[HISS] monoclinic Mg4PdBi (space group #15), neutral Bi_Mg (4-fold site), 24-atom cell: average DOS within approximately ±0.4 eV of the Fermi level = 0.271 states/eV per atom
[WC] Ni2B (space group I4/mcm): average DOS within approximately ±0.4 eV of the Fermi level = 0.666 states/eV per atom
[HISS] tetragonal SrMg4Pd2 (space group #136), neutral V_Mg, 28-atom cell: average DOS within approximately ±0.4 eV of the Fermi level = 0.367 states/eV per atom
[DFT (LDA)] trigonal RuPdPtO6 (space group #149): average DOS within approximately ±0.4 eV of the Fermi level = 0.536 states/eV per atom, near-EF spin polarization = -42.10 %, largest on-site spin moment = 0.869 Bohr magnetons